* CrBAsO in Pmc21, no. 26: r²SCAN (remark: has imaginary modes; may be too low, without LO-TO splitting) highest phonon frequency ω_max 847 cm-1
* La2Ti3VO10 in C222: r2SCAN+U (remark: has imaginary modes; may be too low, without LO-TO splitting) highest phonon frequency ω_max 710 cm-1
* SnTiS4 in C2/m, no. 12: r2SCAN+rVV10 (remark: has imaginary modes; may be too low, without LO-TO splitting) highest phonon frequency ω_max 381 cm-1
* TiO2(B): r²SCAN highest phonon frequency ω_max 1032 cm-1, highest zone-center longitudinal optical phonon frequency 1032 cm-1, ⟨ωph⟩ 395 cm-1, TD derived from the average phonon frequency 757 K, widest phononic band gap 0 cm-1, zero-point energy (ZPE) 73.4 meV per atom [observed: TiO2 (rutile, P42/mnm): Debye temperature 784.4 K (298 K, from elastic constants, Hill average of single-crystal elastic constants, ultrasonic pulse)]
* Al3FeZn2O8 in R-3m, no. 166: r2SCAN+U highest phonon frequency ω_max 789 cm-1, highest zone-center longitudinal optical phonon frequency 767 cm-1, ⟨ωph⟩ 425 cm-1, TD derived from the average phonon frequency 816 K, widest phononic band gap 0 cm-1, zero-point energy (ZPE) 79.1 meV per atom
* pyrostilpnite Ag3SbS3: r²SCAN highest phonon frequency ω_max 346 cm-1, highest zone-center longitudinal optical phonon frequency 346 cm-1, ⟨ωph⟩ 146 cm-1, TD derived from the average phonon frequency 280 K, widest phononic band gap 39 cm-1, zero-point energy (ZPE) 27.2 meV per atom
* triclinic NiBiO3: r2SCAN+U highest phonon frequency ω_max 582 cm-1, highest zone-center longitudinal optical phonon frequency 576 cm-1, ⟨ωph⟩ 306 cm-1, TD derived from the average phonon frequency 587 K, widest phononic band gap 0 cm-1, zero-point energy (ZPE) 56.9 meV per atom
* Al5Y3S12 in Ia-3d, no. 230: r²SCAN highest phonon frequency ω_max 519 cm-1, ⟨ωph⟩ 250 cm-1, TD derived from the average phonon frequency 479 K, widest phononic band gap 0 cm-1, zero-point energy (ZPE) 46.4 meV per atom, cv at 298 K 0.553 J/g·K